First-principles data

An isolated sheet of Pb3Bi2Sb4Te12 was studied in PBE (remark: doubtful: it includes the strain energy of another functional's geometry), where its enthalpy of mixing from the two-dimensional end members PbBi2Te4 and PbSb2Te4 of the same structure type equals -0.562 meV/atom.